* Pr3Si6N11 in P4bm: DFT-HSE06 (remark: 4f levels left out) theoretical bandgap 4.06 eV
* BaGa2Sb2 in #62: r2SCAN+rVV10 mass per unit volume 5.94 g/cm3, energy relative to the most stable decomposition products -40 meV/atom, cohesion energy 3.44 eV atom⁻¹; vs measured: density = 5.95 g/cm³ (orthorhombic, calculated from X-ray cell)
* YMn8Fe4 in Cm, (010) surface: DFT-r2SCAN work function Φ 3.84 eV
* Mg3Pd3Zn2 in #160, (01-12) slab: DFT-r2SCAN surface energy σ 1.16 J/m2
* Cr3Ir7 in #38: DFT-r2SCAN heat of formation -0.18 eV atom⁻¹
* ScRuZn2 in #139: DFT-r2SCAN mass per unit volume 7.68 g/cm3, energy relative to the most stable decomposition products -23 meV/atom, cohesion energy 3.75 eV atom⁻¹, DOS at EF 0.34 per eV per atom
* Rb3GaSb2 in #72, (141) slab: r2SCAN+rVV10 (remark: perhaps lowered by a distortion) surface energy σ 0.26 J/m2
* Fe4CoSiB2 in #140, (112) slab: DFT-r2SCAN surface energy σ 2.24 J/m2
* ErCoGa in #62: r2SCAN+rVV10 (remark: 4f moments left out) site magnetic moment (max.) 1.33 μB, net magnetization 0.00 T, unsigned degree of spin polarisation at EF 0.00 %, energy advantage of parallel spin alignment over the best alternative arrangement -75 meV per magnetic atom
* Y2Hf2N3 in #166: DFT-r2SCAN shear modulus μ 75 GPa, E 193 GPa
* GeS2 in P21/c: HSE06+D3 theoretical bandgap 3.31 eV; vs measured: GeS2 (amorphous): optical gap = 3.15 eV
* Sn4TeSe3 in Pm: r2SCAN+rVV10 heat of formation -0.42 eV atom⁻¹